Calculated properties

transition-state theory on rev-vdW-DF2//r2SCAN+rVV10 gives the reaction SiH3Me → SiCH5* + H* (SiH3Me = methylsilane) on dried amorphous SiO2 surface exposing strained Si sites (free OH density 1.4 nm⁻²) (supercell area 1.45 nm², p_gas = 10 Pa) (remark: this method missed its lab check on sticking probabilities; one patch of a glass that a learned potential made; the slab has a lower form; with estimated vibrations) a log10 k_fwd (k_fwd in s⁻¹, adsorbed reactant) at 250 °C of 7.5.
transition-state theory on rev-vdW-DF2//r2SCAN+rVV10 gives the reaction [C6H4N3]* + Hf(NMe2)4 → NMe2* + [C6H4N3]Hf(NMe2)3 (Hf(NMe2)4 = tetrakis(dimethylamido)hafnium) at a full inhibitor layer of benzotriazole (bound by benzotriazole + NH2* → C6H4N3* + NH3; 3.4 per nm²), less one molecule per cell, on a-Si3N4 surface bearing 4.3 NH2 groups and 4.3 NH groups per nm² (supercell area 1.16 nm², p_gas = 10 Pa) (remark: not checked against measurements; from a constrained structure, not a true saddle; its edge-sharing tetrahedra may be unusually reactive; one patch of a glass that a learned potential made; the slab has a lower form; the top may be a constrained point on the way into the layer; with estimated vibrations) a log10 k_fwd (k_fwd in s⁻¹, adsorbed reactant) at 250 °C of -9.3.
transition-state theory on rev-vdW-DF2//r2SCAN+rVV10 predicts that the reaction O-[C3H9Si]* + AlMe3 → O-AlMe2* + [C3H9Si]Me (AlMe3 = trimethylaluminium) at a full inhibitor layer of (dimethylamino)trimethylsilane (bound by SiMe3(NMe2) + H* → SiC3H9* + C2H7N; 2.7 per nm²) on amorphous Al2O3 surface bearing 7.2 OH groups per nm² (supercell area 1.11 nm², p_gas = 10 Pa) (remark: not checked against measurements; one patch of a glass that a learned potential made; the slab has a lower form; with estimated vibrations) has a log10 k_fwd (k_fwd in s⁻¹, adsorbed reactant) at 250 °C of -0.3.